Calculated properties

crystal & case & method & remark & adsorption energy difference from the bare surface (positive if weaker) [eV] \\
\hline
N$_2$O on O-precovered Ir(111) (9.7 O/nm²) & 1.03 nm² surface supercell & rev-vdW-DF2 & this method missed its lab check on clean surfaces; the search may have missed a lower arrangement of the layer; it binds differently on the clean surface & 0.34 \\
HCOO adsorbed on Mo(321) already carrying 3.0 (CH$_3$)$_3$CN adsorbates per square nanometre & 1.67 nm² surface supercell & RPBE//rev-vdW-DF2 & the same calculation in rev-vdW-DF2 missed its lab check on clean surfaces; the layer rearranges into a higher form than its reference, and a lower one may exist; the layer has a lower arrangement that the search missed; the search may have missed a lower arrangement of the layer; the clean surface's cell may differ in width & 0.77 \\